Calculated properties

GaPdLi2 [F-43m, #216] by G₀W₀@r²SCAN => G0W0 electron lifetime at 2 eV 5.4 fs, single-shot GW inelastic MFP of excited electrons at 2 eV 5.9 nm, single-shot GW inelastic MFP of excited electrons at 5 eV 1.3 nm, G0W0 hole lifetime at 2 eV 7.5 fs, inelastic scattering length of holes at 2 eV in the G0W0 approximation 3.85 nm
Hf2Se3 [Cc, #9] by G₀W₀@r²SCAN => G0W0 electron lifetime at 2 eV 3.9 fs, single-shot GW inelastic MFP of excited electrons at 2 eV 0.7 nm, single-shot GW inelastic MFP of excited electrons at 5 eV 0.3 nm, G0W0 hole lifetime at 2 eV 15.2 fs, inelastic scattering length of holes at 2 eV in the G0W0 approximation 5.5 nm
OsGe2 [C2/m, #12] by G₀W₀@r²SCAN => G0W0 electron lifetime at 2 eV 16.4 fs, single-shot GW inelastic MFP of excited electrons at 2 eV 8.0 nm, single-shot GW inelastic MFP of excited electrons at 5 eV 2.5 nm, G0W0 hole lifetime at 2 eV 19.6 fs, inelastic scattering length of holes at 2 eV in the G0W0 approximation 6.4 nm
NbRbSe3 [Cmc21, #36] by G₀W₀@r²SCAN => G0W0 electron lifetime at 2 eV 4.1 fs, single-shot GW inelastic MFP of excited electrons at 2 eV 1.0 nm, single-shot GW inelastic MFP of excited electrons at 5 eV 1.5 nm, G0W0 hole lifetime at 2 eV 4.4 fs, inelastic scattering length of holes at 2 eV in the G0W0 approximation 1.2 nm
NiAs-type NiTe [P63/mmc] by G₀W₀@r²SCAN => G0W0 electron lifetime at 2 eV 3.4 fs, single-shot GW inelastic MFP of excited electrons at 2 eV 1.8 nm, single-shot GW inelastic MFP of excited electrons at 5 eV 2.7 nm, G0W0 hole lifetime at 2 eV 3.4 fs, inelastic scattering length of holes at 2 eV in the G0W0 approximation 0.38 nm
Ca8N5 [C2/m], start: r²SCAN by G₀W₀@r²SCAN => G0W0 electron lifetime at 2 eV 3.0 fs, single-shot GW inelastic MFP of excited electrons at 2 eV 0.5 nm, G0W0 hole lifetime at 2 eV 1.6 fs, inelastic scattering length of holes at 2 eV in the G0W0 approximation 0.261 nm, single-shot GW inelastic MFP of excited electrons at 5 eV 0.3 nm
SbTe2 [P-3m1, #164] by G₀W₀@r²SCAN => G0W0 electron lifetime at 2 eV 13.1 fs, single-shot GW inelastic MFP of excited electrons at 2 eV 6.8 nm, single-shot GW inelastic MFP of excited electrons at 5 eV 2.1 nm, G0W0 hole lifetime at 2 eV 2.7 fs, inelastic scattering length of holes at 2 eV in the G0W0 approximation 2.1 nm
Y5As4Te [Immm, #71] by G₀W₀@r²SCAN => G0W0 electron lifetime at 2 eV 7.1 fs, single-shot GW inelastic MFP of excited electrons at 2 eV 3.8 nm, single-shot GW inelastic MFP of excited electrons at 5 eV 1.1 nm, G0W0 hole lifetime at 2 eV 16.4 fs, inelastic scattering length of holes at 2 eV in the G0W0 approximation 5.8 nm